DFT results

wurtzstannite Cu$_{2}$HgGeS$_{4}$, substitutional chromium on the copper site, growth conditions giving the lowest defect formation energy; r2SCAN with HSE06 band edges; E$_{f}$(q = +3, E$_{F}$ = E$_{VBM}$): 1.87 eV; E$_{f}$(q = +2, E$_{F}$ = E$_{VBM}$): 1.21 eV; E$_{f}$(q = +1, E$_{F}$ = E$_{VBM}$): 0.90 eV; E$_{f}$(q = 0, E$_{F}$ = E$_{VBM}$): 1.84 eV
cubic Ba$_{2}$MnTeO$_{6}$ (111) surface (Fm$\bar{3}$m), a half-occupied layer of Mn termination above BaO$_{3}$; r2SCAN+U; surface formation energy: 1.09 J m⁻²
InV$_{0.75}$P$_{0.25}$O$_{4}$ (Cmcm), configurationally random alloy; DFT-HSE06; calculated band gap including spin-orbit coupling: 4.70 eV; calculated band gap bowing parameter: 1.93 eV
monoclinic ordered ZnTe$_{0.5}$Se$_{0.5}$ (Cm), zinc vacancy, 2a site (0, 0, 0), most favorable growth conditions for the defect; r2SCAN+rVV10 with HSE06 band edges (remark: further charges may be stable); E$_{f}$(q = +3, E$_{F}$ = E$_{VBM}$): 2.95 eV; E$_{f}$(q = +2, E$_{F}$ = E$_{VBM}$): 2.63 eV; E$_{f}$(q = 0, E$_{F}$ = E$_{VBM}$): 2.39 eV; E$_{f}$(q = -2, E$_{F}$ = E$_{VBM}$): 2.84 eV
monoclinic Hf$_{3}$O$_{3}$N$_{2}$ (Cm), substitutional carbon on the nitrogen site, 2a position with (x, y, z) = (0.62, 0, 0.69); r2SCAN with HSE06 band edges (remark: further charges may be stable); PL FWHM (300 K, electron capture, initial charge 0): 0.54 eV
orthorhombic Ba$_{2}$LaInTe$_{5}$ (010) surface (Cmc2$_{1}$), Te termination above Te, from the bulk band edges; DFT-HSE06; EA: 4.64 eV
orthorhombic CoSe$_{2}$ (010) surface (Pnnm), Se termination above Co; DFT-r2SCAN; surface formation energy: 0.55 J m⁻²
Cu2HgSnTe4 (I-42m, #121), missing tin atom (v_Sn); r2SCAN+rVV10 with HSE06 band edges (remark: further charges may be stable); transition level (+2/0) above E$_{v}$: 0.16 eV; transition level (+2/0) below E$_{c}$: 0.23 eV